Simulation summary

Within SevenNet-l3i5+D3(BJ) (machine-learned potential), F5Li2OTa [P3_1] is found to have an E_f of -3.13 eV atom⁻¹.
fluorite O2Zr was studied in LDA, where its a equals 5.034 angstrom, its volumetric mass density equals 6.417 g/cc and its mean nearest-neighbour (NN) spacing equals 2.180 angstrom. Experiment gives it a = 5.07 Å (fluorite) and a density of 5.89 g/cm³ (cubic, single crystal, synthetic gem cubic zirconia).
Within r2SCAN, Co2HgTi [Fm-3m] (remark: doubtful: the run may have ended in a false, metastable or unconverged electronic or spin state) is found to have a volume per atom of 13.5 A^3/atom.
Within PBEsol, AuZn3 [R-3m] is found to have a density of electronic states g(E) within roughly 0.2 eV on either side of the Fermi level of 0.275 states/eV per atom and a Fermi-surface average of v_F of 10.17 10⁵ m/s.